Calculated properties

When tetragonal Zn₂GeS₄ (#82) is calculated with HSE06, the enthalpy of formation is -0.70 eV/atom.
We ran r2SCAN on magnesium scandium sulfide thiospinel (100) and found that its surface energy is 0.62 J/m^2.
We ran r2SCAN on orthorhombic Ga₂Ta₄C (#55) and found that its B_0 is 201 GPa.
When triclinic BiCdSb (101̄) (#1) is calculated with RPBE, the surface energy is 0.14 J/m^2.
When Hf4Co4Ge7 (I4/mmm) is calculated with r2SCAN, the modulus of elasticity in shear is 104 GPa and the E is 261 GPa.
When Mg2OSe (I-42d) is calculated with r2SCAN, the net magnetization is 0.00 Bohr magnetons per atom.
When AgGa5S8 (P-42m) is calculated with r2SCAN, the optical dielectric constant calculated with r2SCAN is 5.55.
We ran HSE06 on orthorhombic LaAsTe (#62) and found that its computed electronic band gap is 0.45 eV.
When NiRh2 (Immm) is calculated with OFR2, the average volume per atom is 12.6 Å3/atom.
When hexagonal Zn₄NiLa (#187) is calculated with r2SCAN, the enthalpy of formation is -0.35 eV/atom.
We ran G0W0 from r2SCAN on LiNbO3-type magnesium metastannate and found that its computed E_g,dir − E_g (G0W0, no excitonic effects) is 0.12 eV.
When hexagonal Ti₂Ge (#189) is calculated with r2SCAN+rVV10, the B_0 is 144 GPa.